Calculated properties

formula; theory; remark; n-type Schottky barrier [eV]; p-type Schottky barrier [eV]
Pm-3m ScAl3(110) on F-43m AlAs(110); r2SCAN+rVV10 with HSE06 band edges; this method failed a lab check: a barrier's change between two metals on one substrate; 1.00; 0.977
ScSb (100) [Fm-3m] contact to SnO2 (110) [P42/mnm]; r2SCAN+rVV10 with HSE06 band edges; this method failed a lab check: a barrier's change between two metals on one substrate; -0.497; 3.35
NiAl (110)/1L HfSe2 contact; r2SCAN+rVV10 with HSE06 band edges; this method failed a lab check: a barrier's change between two contacts, against spectra; 0.304; 0.832
LaPt2 (110) [Fd-3m] contact to La2O3 (110) [Ia-3]; r2SCAN+rVV10 with HSE06 band edges; this method failed a lab check: a barrier's change between two metals on one substrate; 1.22; 3.69
WSi2/AlP (001) interface; r2SCAN with HSE06 band edges; "this method failed a lab check: a barrier's change between two contacts on one III–V crystal; this method failed a lab check: a barrier's change between two nitrides or other such compounds on Si or Ge"; 0.749; 1.51
Zr (10-10)/1L MoSe2 contact; r2SCAN+rVV10 with HSE06 band edges; "the sheet didn't stay whole; this method failed a lab check: a barrier's change between two contacts, against spectra"; 0.835; 0.970
Au (111) [Fm-3m] contact to Ge2Sb2Te5 (0001) [P-3m1]; r2SCAN+rVV10 with HSE06 band edges; this method failed a lab check: a barrier's change between two metals on one substrate; 0.0530; 0.280
Fm-3m Ag(100) on Fddd Sc2Se3(111); r2SCAN+rVV10 with HSE06 band edges; this method failed a lab check: a barrier's change between two metals on one substrate; 0.166; 1.08
monolayer α-In2Se3 (tetrahedral In down) on Nb(110); r2SCAN+rVV10 with HSE06 band edges; "the sheet didn't stay whole; this method failed a lab check: a barrier's change between two contacts, against spectra"; 0.267; 1.27
Co2FeAl (100) [Fm-3m] contact to BiCuS2 (001) [Pnma]; r2SCAN+rVV10 with HSE06 band edges; this method failed a lab check: a barrier's change between two metals on one substrate; -0.000507; 1.20
C2/m TaTe2(20-1) on P42/mnm TiO2(101); r2SCAN+rVV10 with HSE06 band edges; this method failed a lab check: a barrier's change between two metals on one substrate; 0.944; 2.43
R-3m Sb(0001) on F-43m BP(111)B; r2SCAN+rVV10 with HSE06 band edges; this method failed a lab check: a barrier's change between two metals on one substrate; 1.41; 0.536